First-principles data

[rVV10] monoclinic LiH4PCO3 (space group P21/c), under uniaxial strain of -2.4% in the [010] direction: strain energy = 0.614 meV atom⁻¹, axial stress under uniaxial loading (tensile positive) = -0.840 GPa
[r²SCAN] anatase titanium dioxide (space group I41/amd), +1% (001) biaxial strain: strain energy = 2.250 meV atom⁻¹, mean biaxial stress (tension positive) = 3.035 GPa
[MACE-MPA-0 (machine-learned potential)] monoclinic Ti3Co2Ni (space group C2/c), under uniaxial strain of -0.75% in the [001] direction: strain energy = 0.418 meV atom⁻¹, axial stress under uniaxial loading (tensile positive) = -1.295 GPa
[GGA-PBEsol] hexagonal Zn4InAlO7 (space group P63/mmc), under uniaxial strain of -0.8% in the [1-100] direction: strain energy = 0.448 meV atom⁻¹, axial stress under uniaxial loading (tensile positive) = -1.071 GPa
[r²SCAN+rVV10] monoclinic W2Mo2SeTe7 (space group Cm), +2% (100) biaxial strain (remark: doubtful: two programs disagree under rev-vdW-DF2): strain energy = 9.651 meV atom⁻¹
[MACE-MPA-0 (machine-learned potential)] Mo2Cu3Ni3 (space group P-6m2), +2.4% shear strain between [0001] and [11-20]: strain energy = 1.363 meV atom⁻¹, σ_shear = 1.443 GPa
[PET-OMAD-S (machine-learned potential)] orthorhombic Sc2TaCo (space group Imm2), (010) biaxial strain, ε_∥ = +2%, ε_⊥ = 0: strain energy = 10.29 meV atom⁻¹, mean biaxial stress (tension positive) = 4.497 GPa
[SevenNet-0 (machine-learned potential)] MnNi10 (space group C2/m), +1.2% uniaxial strain along [010]: strain energy = 0.664 meV atom⁻¹, axial stress under uniaxial loading (tensile positive) = 1.664 GPa